A Ga atom (bonded to 4 O; 3.93 Å from the defect) at an O vacancy holding one H (charge -1; as H on metal; the missing O was bonded to 1 In and 2 Ga; nearest metals In at 1.9 Å, Ga at 2.0 Å, Ga at 2.8 Å, Ga at 3.5 Å and Ga at 3.6 Å) in a-In-Ga-O (cation ratio In:Ga = 1:5) was studied in r2SCAN (remark: not checked against measurements; a learned potential made the glass; it may ionize in a larger cell; metals trap two of the electrons, and in HSE06 such forms are almost never as stable as charge +1; without the cell's charged background, about 0.2 eV higher per unit of positive charge; with the core hole its sign may differ), where its initial-state Ga 1s core-level shift (CLS) from the mean Ga binding energy in the defect-free film equals -0.20 eV and its initial-state gallium 1s core-electron binding energy minus that of the same atom without the defect equals -0.31 eV.
A Ga atom (bonded to 4 O; 3.22 Å from the defect) at an O vacancy holding one H (charge +1; as H on metal; the missing O was bonded to 1 Ga and 3 Zn; nearest metals Ga at 1.8 Å, Zn at 2.0 Å, Zn at 2.5 Å, Zn at 2.7 Å and Ga at 3.2 Å) in a-Ga-Zn-O (cation ratio Ga:Zn = 1:5) was studied in r2SCAN (remark: not checked against measurements; a learned potential made the glass; without the cell's charged background, about 0.2 eV higher per unit of positive charge; with the core hole its sign may differ), where its initial-state Ga 1s core-level shift (CLS) from the mean Ga binding energy in the defect-free film equals 0.33 eV and its initial-state gallium 1s core-electron binding energy minus that of the same atom without the defect equals 0.39 eV.
A Ga atom (bonded to 4 O; 2.56 Å from the defect) at interstitial H (charge -1; as a hydroxyl; nearest metals Zn at 2.4 Å, Ga at 2.6 Å, Zn at 2.6 Å, Ga at 2.6 Å and Zn at 3.0 Å) in amorphous Ga-Zn oxide (Ga:Zn = 1:2) was studied in r2SCAN (remark: not checked against measurements; a learned potential made the glass; metals trap two of the electrons, and in HSE06 such forms are almost never as stable as charge +1; without the cell's charged background, about 0.2 eV higher per unit of positive charge; with the core hole its sign may differ), where its initial-state Ga 1s core-level shift (CLS) from the mean Ga binding energy in the defect-free film equals 0.29 eV and its initial-state gallium 1s core-electron binding energy minus that of the same atom without the defect equals 0.07 eV.
A Ga atom (with a share of the trapped electrons; neighbours O at 1.87, 1.97 and 1.98 Å; nearest metal Zn at 2.60 Å; 1.54 Å from the defect) at an O vacancy with one H 2.0 Å away (charge -1; as H on metal; the missing O was bonded to 2 Ga and 2 Zn; the metals nearest to the vacant site are Ga at 1.5 Å, Zn at 1.6 Å, Ga at 2.0 Å, Zn at 2.7 Å and Zn at 2.8 Å) in amorphous Ga-Zn oxide (Ga:Zn = 2:1) was studied in r2SCAN (remark: not checked against measurements; a learned potential made the glass; metals trap two of the electrons; without the cell's charged background, about 0.2 eV higher per unit of positive charge; with the core hole its sign may differ), where its initial-state Ga 1s core-level shift (CLS) from the mean Ga binding energy in the defect-free film equals -0.35 eV and its initial-state gallium 1s core-electron binding energy minus that of the same atom without the defect equals -0.25 eV.
A Ga atom (neighbours O at 1.82, 1.86 and 1.93 Å; H at 1.55 Å; nearest metal Ga at 3.20 Å; 1.55 Å from the defect) at an O vacancy with one H 3.9 Å away (charge -1; as H on metal; the missing O was bonded to 2 Ga and 1 Zn; the metals nearest to the vacant site are Zn at 1.2 Å, Ga at 1.8 Å, Ga at 2.2 Å, Zn at 3.1 Å and Zn at 3.6 Å) in amorphous 1:3:2 indium-gallium-zinc oxide was studied in r2SCAN (remark: not checked against measurements; a learned potential made the glass; metals trap two of the electrons, and in HSE06 such forms are almost never as stable as charge +1; includes a lasting rearrangement of the glass; without the cell's charged background, about 0.2 eV higher per unit of positive charge; with the core hole its sign may differ), where its initial-state Ga 1s core-level shift (CLS) from the mean Ga binding energy in the defect-free film equals -0.26 eV and its initial-state gallium 1s core-electron binding energy minus that of the same atom without the defect equals 0.04 eV.